1. CsRb2GaAs2 (Ibam): r2SCAN+rVV10 m_e* 0.19 m_e
2. BaSiF6 (R-3m): r²SCAN m_e* 0.51 m_e
3. LaWN3 (Ama2): r²SCAN m_e* 0.48 m_e
4. C14H18ClNO3 (P-1): r2SCAN+rVV10 m_e* 11.00 m_e
5. Am3O4Br (Cmcm): r²SCAN m_e* 5.10 m_e
6. KBaSbS4 (P21/m): r2SCAN+rVV10 m_e* 0.62 m_e
7. Na3Al(PO4)2 (C2/m): r²SCAN m_e* 0.50 m_e
8. Ca3Ga2N4 (C2/m): r²SCAN m_e* 0.32 m_e
9. Cs3ErY2Te6 (C2/m): r2SCAN+rVV10 m_e* 0.46 m_e
10. NaPbSI (R3m): r2SCAN+rVV10 m_e* 0.48 m_e
11. Li3SmS3 (R-3): r²SCAN m_e* 1.20 m_e
12. CaB2S4 (Cc): r²SCAN m_e* 1.20 m_e
13. AcCu2GaS4 (I222): r²SCAN m_e* 0.48 m_e
14. TiRhBi (F-43m): r²SCAN m_e* 0.92 m_e
15. NaSrTlSn (F-43m): r²SCAN m_e* 0.14 m_e
16. NpBr4F (I4/m): r2SCAN+rVV10 m_e* 11.00 m_e
17. K3SbCl7 (Cm): r2SCAN+rVV10 m_e* 14.00 m_e
18. Li2TlAg3Br6 (C2/m): r2SCAN+rVV10 m_e* 0.61 m_e
19. Ir(SH)S (P21/m): r2SCAN+rVV10 m_e* 0.53 m_e
20. Ca2BN2F (Pnma): r²SCAN m_e* 0.78 m_e
21. SrY2F8 (P4/mmm): r²SCAN m_e* 0.95 m_e
22. BaYBr5 (C2/c): r2SCAN+rVV10 m_e* 1.90 m_e
23. Tl3BiNp2O9 (P-3m1): r²SCAN m_e* 3.80 m_e
24. ScSeCl (Pmmn): r2SCAN+rVV10 m_e* 1.50 m_e